Simulation summary

At the r²SCAN-D4/SMD//B3LYP-D4 with no outer waters level, the aqueous conversion of [PbCl(OH)(H2O)2] (seesaw, singlet) to [PbCl(OH)] (bent, singlet) (atom balance closed with H2O(liq)) (remark: not checked against measurements) shows a standard Gibbs energy change at 25 °C of 5.4 kJ/mol.